Simulation summary

| formula | symmetry | system | method | result | measured |
|---|---|---|---|---|---|
| lithium triniobate | P2₁/c | Rh_Nb | the study of a defect (r²SCAN, along one configuration coordinate) | full width at half-maximum (FWHM) of the defect-related PL band at 300 K 0.56 eV; defect Huang-Rhys factor S 6.5 | - |
| B₂HfMgO₆ | R-3 | - | HSE06 hybrid DFT | calculated minimum direct band gap 6.97 eV; calculated Eg^SOC 6.79 eV | - |
| Ni4CuZn3 | I4/mmm | (101) surface | RPBE | RPBE E_ads(H₂, molecular) -0.19 eV | - |
| γ-silicon nitride | - | - | HSE06 with spin-orbit coupling where it matters, over all directions | electron effective mass m* 0.40 m_e | Si3N4 (amorphous): electron mass = 0.5 m_e (film, approximate value) |
| Rh13Pt3 | Amm2 | - | r2SCAN meta-GGA | crystallographic density Dx 14.24 g/cc; ΔE vs. competing phases 3 meV/atom; cohesion energy 5.48 eV per atom; DOS at the Fermi level 1.32 per eV per atom | - |
| LuMn₄Sc₃Si₄ | Pm | (001)-oriented surface | r2SCAN meta-GGA | specific surface energy 1.9 J/m^2 | - |
| AuK₅P₂ | P6₃/mmc | - | the study of doping limits (r²SCAN+rVV10, against HSE06's band edges) | E_pin(p-type) − E_VBM 0.20 eV | - |
| Ca3Ti2O7 | Cmc21 | (100) surface | r²SCAN+rVV10 | E_vac − E_VBM 4.7 eV | - |
| CrB-type YGe | Cmcm | - | r2SCAN meta-GGA | bulk modulus B 85 GPa | - |
| Cd₄O₉Ta₂ | P-3c1 | (10-12)-oriented surface | r2SCAN meta-GGA | ionization energy (IE) calculated with a semilocal XC functional 6.60 eV; electron affinity Eea calculated with a semilocal XC functional 3.77 eV | - |
| As₂AuSm | Pnma | - | r2SCAN meta-GGA | crystallographic density Dx 9.65 g/cc; ΔE vs. competing phases 56 meV/atom; DOS at the Fermi level 0.11 per eV per atom | - |
| ilmenite NiTiO3 | R-3 | - | r2SCAN meta-GGA | Wulff-averaged surface energy 1.231 J/m^2; particle flatness (Wulff model) 1.42; elongation of the Wulff shape 1; particle sphericity from the Wulff construction 0.92; formation energy of a 5 nm nanoparticle -2.376 eV per atom | - |